* (01-12) facet of InF3, reaction In* + 3 F* + CH4(g) → In vacancy + InF2(CH3)(g) + HF(g) at a top In atom (originally bonded to 6 F), surface unit cell of 1.17 nm²: r2SCAN+rVV10 (remark: this method missed its lab check on which materials etch) overall reaction energy per atom removed 5.50 eV
* a Si dangling bond (backed by two N and one O) with added H near the interface of Si4O5N2 on Si(001), 4.1 Å into the amorphous Si4O5N2 from interface 1: HISS (remark: one site in one model; shallow levels aren't counted; a lower structure may be missing) stable charge across the gap of Si 0.00 e
* brookite-type TiO2 with 2 La on the Ti sublattice and 1 vacancy on the O sublattice per 8 formula units, energetically preferred among sampled configurations, mechanically free, P1 structure: HSE06 on r2SCAN+rVV10 geometries (remark: not checked against measurements; the brookite cell is probably only metastable; the brookite cell is partly reconstructed; the brookite cell's phonons weren't tested) theoretical band gap 4.4 eV
* amorphous Ga2O3, O atom (neighbours Ga at 1.90 Å (which has 4 O), Ga at 1.91 Å (4 O), Ga at 1.96 Å (5 O); 2.48 Å from the defect) at an O vacancy (charge +2; the missing O was bonded to 3 Ga; nearest metals Ga at 2.3 Å, Ga at 2.4 Å, Ga at 2.7 Å, Ga at 3.0 Å and Ga at 3.3 Å): HSE06 ΔSCF on r2SCAN geometries (remark: not checked against measurements; a learned potential made the glass; without the cell's charged background, about 0.2 eV higher per unit of positive charge) core-level O 1s binding-energy shift (relative to its element's mean in the defect-free film) 0.56 eV
* V_O + 1H defect complex in low-density a-InGaZnO4, ρ = 5.24 g cm⁻³, two H–Zn bonds (1.71 Å, 1.73 Å), first O neighbour of H at 2.89 Å, defect in the 0 charge state: r2SCAN meta-GGA (remark: a learned potential made the glass) Bader charge of H -0.46 e
* H_O (one H on an O site) in amorphous In-Ga-Sn oxide with In:Ga:Sn = 4:1:1, q = 0, H–Ga = 1.64 Å, H–In = 1.90 Å, nearest O at 2.70 Å from H: r2SCAN meta-GGA (remark: a learned potential made the glass) Bader charge of H -0.46 e
* supported Ru_6 cluster on bare IrO2(110), lowest-energy geometry found, no chemical reaction with the support: r2SCAN+rVV10 (remark: this method missed its lab check; the thin slab distorts) energy per atom relative to the bulk metal 1.26 eV, binding energy per atom against free atoms (positive if bound) 5.41 eV, energy to split into adsorbed clusters of 4 and 2 atoms 0.67 eV, energy to split into adsorbed clusters of 3 and 3 atoms 1.96 eV
* amorphous WO3 with 4.1 OH/nm² (model of the native oxide on W), full inhibitor layer of ethanol (bound by EtOH + OH* → C2H5O* + H2O), A = 1.46 nm², θ = 3.4 molecules nm⁻²: r2SCAN+rVV10 (remark: this method missed its lab check on layers' densities and losses; another form might fill its gaps; one patch of a glass that a learned potential made; this layer may not form) mean reaction energy per molecule -0.23 eV, reaction energy of putting back the most weakly held molecule 0.00 eV
* gas-phase dissociative ionization e⁻ + SiF3(OSiMe3) → SiF3 + OSiMe3⁺ (rearranged) + 2 e⁻: B2GP-PLYP-D3(BJ)//ωB97X-D3(BJ) (remark: not checked against measurements) thermochemical threshold energy at 0 K 12.21 eV
* aqueous equilibrium C4H16N3³⁺ ⇌ C4H15N3²⁺ + H⁺, ligand, in any protonation state: diethylenetriamine: LC-ωPBE-D3(BJ)/SMD//B3LYP-D4 with no outer waters and a literature proton hydration energy (remark: the same calculation in ωB97M-V/SMD missed its lab check; the method's mean absolute error on like measurements is 3.8 log units) pKa at 25 °C 3.2
* amorphous SiO2 surface with OH at an areal density of 4.1 nm⁻², C atom (in a molecule with no bond to the surface; bonded to 2 H, C and P) of intact adsorbed BuPO3H2, areal coverage of 0.69 per square nanometer: HSE06 ΔSCF on r2SCAN+rVV10 geometries (remark: not checked against measurements; one small patch, and a learned potential made the glass; the surface is metastable, as it has a lower form) core-level C 1s binding-energy shift (relative to C bonded to 2 H, C and P in gaseous BuPO3H2) -0.42 eV
* single molybdenum adatom on the (0001) surface of ruthenium with quarter-monolayer sulfur coverage: transition-state theory on PBEsol (remark: not checked against measurements; the added element's arrangement is assumed; the prefactor is assumed, and may be tenfold off) rate per path of hopping in the easiest direction (25 °C) 0.0077 s⁻¹, rate per path of hopping in the easiest direction (100 °C) 9.5 s⁻¹, rate per path of hopping in the easiest direction (250 °C) 35000 s⁻¹, rate per path of hopping in the easiest direction (400 °C) 3.5e+06 s⁻¹